First-principles data

formula & system & method & remark & dE_m/dε for in-plane biaxial strain, (001) plane (ε > 0 in tension) [meV/%] & min. dE_m/dε over orientations (uniaxial stress ∥ [100], tensile ε > 0) [meV/%] & highest change in migration barrier per unit tensile strain over all orientations, uniaxial stress along [100] [meV/%] \\
\hline
α-aluminum oxide & migration of the Pd interstitial, path: the lowest for long-range travel, charge +2 & DFT-PBEsol & a change of spin could lower the barrier; the supercell may bias an open shell's anisotropy; not checked against measurements & -31 & -90 & 57 \\